Simulation summary

BEEF-vdW run on Cd2GeAs4 in No. 62 (remark: doubtful: it includes the strain energy of another functional's geometry) finished: formation energy = -0.06 eV per atom
rVV10 run on In2ZrI6 in No. 148 finished: formation energy = -1.10 eV per atom
HSE06 run on Ga3Al2N2As3 in No. 160 (remark: doubtful: it includes the strain energy of another functional's geometry) finished: formation energy = -0.27 eV per atom
r²SCAN+rVV10 run on Pt2PdSe6 in No. 162, nanosheet, 1 layer (remark: doubtful: it includes the strain energy of another functional's geometry) finished: formation energy = -0.31 eV per atom
HSE06 run on YPt2Sn in P63/mmc (remark: doubtful: it includes the strain energy of another functional's geometry) finished: formation energy = -1.19 eV per atom
BEEF-vdW run on YRu4Sn6 in No. 121 (remark: doubtful: it includes the strain energy of another functional's geometry) finished: formation energy = -0.26 eV per atom
PBEsol run on Al5NP3As in No. 44 finished: formation energy = -0.57 eV per atom
OFR2 run on CuNi3Al6 in No. 38 finished: formation energy = -0.41 eV per atom